## Hf3PtS3Se5 (No. 156)
r2SCAN+rVV10 results
remark: without LO-TO splitting
highest Γ-point phonon frequency: 320 cm⁻¹